Calculated properties

formula & space group & functional & remark & net spin moment [Bohr magnetons per atom] \\
\hline
VFeLa2O6 & P-1, #2 & r2SCAN+U & the magnetic order is undecided & 0.00 \\